{"formula": "Ti6N5", "sg": "C2/m", "xc": "r2SCAN meta-GGA", "shortest Ti–N distance [Å]": 2.01}
{"formula": "Sc4GeS3", "sg": "I4/mmm", "case": "(100) surface, ending in Sc4GeS3 over Sc4GeS3", "xc": "r2SCAN meta-GGA", "work function [eV]": 3.22}
{"formula": "ordered AgSn0.5Ge0.5S2", "sg": "Pmn21", "case": "(0 1 0) surface, top layer 2 S, then 2 Ag, from the bulk band edges", "xc": "r2SCAN meta-GGA", "EA [eV]": 3.91}
{"formula": "Cs2Ni(NO3)4", "sg": "P-1", "case": "(0 1 -1) surface, top layer O, then O and 2 Cs", "xc": "r2SCAN+U", "calculated band gap at the surface [eV]": 3.43}
{"formula": "cubic Y2O3", "case": "hafnium at the yttrium position", "xc": "HSE06 hybrid DFT", "remark": "shallow levels aren't counted", "maximum stable defect charge q [e]": 1, "lowest stable charge state [e]": -1}
{"formula": "ordered Mg0.25Zn0.75S", "sg": "I-42m", "case": "magnesium-site vacancy", "xc": "r2SCAN with HSE06 band edges", "remark": "further charges may be stable", "ZPL energy for electron capture by the -1 charge state [eV]": 2.03, "lattice relaxation energy for electron capture by the -1 charge state [eV]": 0.46, "average phonon energy for electron capture in charge state -1 [meV]": 25, "S (Huang–Rhys, lower bound) for e⁻ capture at q = -1": 18.4, "classical activation energy for non-radiative electron capture by a centre of charge -1 [eV]": 1.36, "emission peak energy for radiative electron capture in charge state -1 [eV]": 1.58}
{"formula": "wurtzite-kesterite Ag2ZnSiS4", "case": "fluorine at the sulfur position, site 2a at 0.82 0.34 0.72, in the growth that favours it most", "xc": "r2SCAN with HSE06 band edges", "energy of defect formation with the Fermi level at the gap centre [eV]": 1.24}
{"formula": "BiGaIr2S6", "sg": "P21/m", "case": "magnesium at the gallium position", "xc": "r2SCAN with HSE06 band edges", "transition level ε(0/1-) measured from the VBM [eV]": 0.04, "transition level ε(0/1-) measured down from the CBM [eV]": 1.61}